First-principles data

At the MS2 level, cubic Y3LuN4 in No. 221 (remark: doubtful: it includes the strain energy of another functional's geometry) shows a ΔE_mix vs. Fm-3m YN and Fm-3m LuN of 16.42 meV per atom.